Computed values

NiCuSn2 (P-3m1) | GGA-PBEsol | resistivity ρ at 300 K: 6.5 uOhm cm